DFT results

With optPBE-vdW, we obtain for AgBi3S6 (P-1, #2) (+1.6% uniaxial strain along [010]) (remark: without LO-TO splitting) a highest phonon wavenumber at q = 0 (without LO–TO splitting) of 300 cm^-1.

With r2SCAN+D3(BJ), we obtain for F (I4/m) (at 2 GPa) (remark: without LO-TO splitting) a highest phonon wavenumber at q = 0 (without LO–TO splitting) of 1027 cm^-1.

Calculations on ordered TiIn0.5Ga0.5 (P4/mmm, #123) with WC (remark: without LO-TO splitting) yield a highest phonon wavenumber at q = 0 (without LO–TO splitting) of 273 cm^-1.

With DFT-PBEsol, we obtain for TaRuRhNi (Pmmm, #47) (remark: without LO-TO splitting) a highest phonon wavenumber at q = 0 (without LO–TO splitting) of 241 cm^-1.

With DFT-PBEsol, we obtain for RbBaBi (P63/mmc, #194) (remark: without LO-TO splitting) a highest phonon wavenumber at q = 0 (without LO–TO splitting) of 92 cm^-1.

Calculations on BSi2P (I-42d) (at 6 GPa) with DFT-HSE06 (remark: without LO-TO splitting) yield a highest phonon wavenumber at q = 0 (without LO–TO splitting) of 822 cm^-1.

Calculations on CdZn2Te3 (P3m1) with Stillinger-Weber (force field) (remark: without LO-TO splitting) yield a highest phonon wavenumber at q = 0 (without LO–TO splitting) of 271 cm^-1.

With DFT (LDA), we obtain for LiScBr4 (P2/m) (remark: without LO-TO splitting) a highest phonon wavenumber at q = 0 (without LO–TO splitting) of 334 cm^-1.